Compound & Space group & Case & Method & Result \\
\hline
Ru5ZnSi4 & R-3m & (0001) surface & r2SCAN meta-GGA & surface energy 2.17 J/m² \\
FeSc$_{6}$As$_{2}$ & P$\bar{6}$2m, no. 189 & (10$\bar{1}$0) facet & r2SCAN meta-GGA & work function Φ 3.22 eV \\